Computed values

Crystal  Space group  Case  Method  Result
silver copper titanium sulfide (Ag2Cu2TiS4)  I-42m  holes  r2SCAN + spin-orbit coupling  Seebeck coefficient α for a doping density of 1e+18/cm³ at 300 K 608 μV/K; Seebeck coefficient α for a doping density of 1e+19/cm³ at 300 K 410 μV/K; Seebeck coefficient α for a doping density of 1e+20/cm³ at 300 K 220 μV/K; Seebeck coefficient α for a doping density of 1e+21/cm³ at 300 K 82 μV/K
bismuth aluminum sulfide (BiAl2S4)  P4/nnc  holes  r2SCAN + spin-orbit coupling  maximum power factor divided by relaxation time at 300 K 10 ×10¹⁰ W/(m K² s); maximum power factor divided by relaxation time at 600 K 15 ×10¹⁰ W/(m K² s); maximum power factor divided by relaxation time at 900 K 16 ×10¹⁰ W/(m K² s)
MgZrO3  R-3  at 600 K  DFT (r2SCAN)  lattice contribution to the thermal conductivity 4.3 W/(m·K); isotopically pure lattice thermal conductivity 4.3 W/(m·K); κL at 100 nm grain size 3.3 W/(m·K); lattice thermal diffusivity αL 1.3 mm²/s; heat capacity at constant volume (Cv) 3.31 MJ/(m³ K); mode-heat-capacity-weighted average anharmonic linewidth as a percentage of frequency 4.4
Bi2O2S  P-3m1  electrons  HSE06 + spin-orbit coupling  Seebeck coefficient α for a doping density of 1e+18/cm³ at 600 K -609 μV/K; Seebeck coefficient α for a doping density of 1e+19/cm³ at 600 K -416 μV/K; Seebeck coefficient α for a doping density of 1e+20/cm³ at 600 K -257 μV/K; Seebeck coefficient α for a doping density of 1e+21/cm³ at 600 K -120 μV/K